Calculated properties

With r2SCAN on r2SCAN+rVV10 geometries, we obtain for reacted Zr(NMe2)4 (turned into C8H26N4Zr (with H2 from the slab, on O)) on (001)-oriented anatase TiO2 after surface hydroxylation (4.7 × 10¹⁴ terminal OH groups/cm²) (adsorption density 0.78 nm⁻²) (remark: the real surface's full reconstruction is left out; other products may be lower) a ΔVL on adsorption with respect to the adsorbate-free substrate of -1.32 eV. Calculations on reacted acetylacetone (enol) (split into C5H7O2 (on Zn) and H (on O)) on fluorinated wurtzite ZnO(10-10), with 11.9 F per nm² (coverage 0.75 per nm²) with r2SCAN on r2SCAN+rVV10 geometries (remark: the surface is metastable, as it has a lower form; other products may be lower) yield a ΔVL on adsorption with respect to the adsorbate-free substrate of -1.03 eV.